Ru2RhCo2Al5 (space group Pm) by PET-OMat-S (machine-learned potential) => bulk elastic modulus 185 GPa
Ta3V3Rh2 (space group R32) by GGA-PBEsol => bulk elastic modulus 237 GPa
B7N5P2 (space group R3m) by GGA-PBEsol => bulk elastic modulus 238 GPa
Sr5Au4Ge (space group P4/mmm) by GGA-PBEsol => bulk elastic modulus 44 GPa
La2CoPdC (space group P4/mmm) by GGA-PBEsol => bulk elastic modulus 105 GPa
MnFeAl (space group P4/nmm) by GGA-PBEsol => bulk elastic modulus 179 GPa
V2ZrCrN4 (space group Pmmm) by HSE => bulk elastic modulus 265 GPa
Ag7AuAlGeSb (space group Cm) by GGA-PBEsol => bulk elastic modulus 108 GPa
YAgS2 (space group P-421m) by r²SCAN => bulk elastic modulus 71 GPa
CsLiSnCl6 (space group P312) by GGA-PBEsol => bulk elastic modulus 14 GPa
Ti2SiGe3 (space group Pm) by PET-OMat-S (machine-learned potential) => bulk elastic modulus 105 GPa
Ni2AgCu5 (space group Pmm2) by SevenNet-0 (machine-learned potential) => bulk elastic modulus 142 GPa
ZnCd4Se4S (space group I-4) by Stillinger-Weber (force field) => bulk elastic modulus 57 GPa
Cr2Co5Ir (space group I4/mmm) by r²SCAN (remark: doubtful: the cells may be in different spin or electronic states, so their differences needn't come from the stated change) => bulk elastic modulus 166 GPa
La2Sc2Sb2P (space group I4/mmm) by GGA-PBEsol => bulk elastic modulus 68 GPa
MgGaAlSe3Te (space group P1) by r²SCAN => bulk elastic modulus 37 GPa
LaYFe2CSi2 (space group Cm) by PET-OMat-S (machine-learned potential) => bulk elastic modulus 104 GPa
Ir7Ga (space group Fm-3m) by HISS => bulk elastic modulus 380 GPa
Mg4SnGeO8 (space group F-43m) by MACE-MPA-0 (machine-learned potential) => bulk elastic modulus 154 GPa
LaRu2Si2N (space group I4/mmm) by HSE => bulk elastic modulus 189 GPa
TiCoGe (space group Pnma) by PET-OMat-S (machine-learned potential) => bulk elastic modulus 156 GPa
Rb2CdNiF6 (space group Fm-3m) by GGA-PBEsol (remark: not the ground state) => bulk elastic modulus 73 GPa
Ca2HfThBr12 (space group Pmm2) by SevenNet-0+D3(BJ) (machine-learned potential) => bulk elastic modulus 24 GPa
In6Ga4AsP5Sb4 (space group C2) by PET-OMat-S (machine-learned potential) => bulk elastic modulus 50 GPa
Au4In3SbO8 (space group R-3m) by SevenNet-0 (machine-learned potential) => bulk elastic modulus 103 GPa
Sc6GeSe2S3 (space group C2/m) by GGA-PBEsol => bulk elastic modulus 97 GPa
Mo8AlCdGe2C4 (space group Imm2) by PET-MAD-S 1.6 (machine-learned potential) => bulk elastic modulus 160 GPa
Rb2AsSnH (space group P21/m) by PET-OMat-S (machine-learned potential) => bulk elastic modulus 16 GPa
CaPdNiP2 (space group I-4m2) by GGA-PBEsol => bulk elastic modulus 129 GPa
W3TaMo2Al2 (space group Pmm2) by r²SCAN => bulk elastic modulus 244 GPa
Pt3SeS5 (space group Cm) by rVV10 => bulk elastic modulus 53 GPa
HfZr3Pt4Al2Bi2 (space group C2) by PET-MAD-S 1.6 (machine-learned potential) => bulk elastic modulus 129 GPa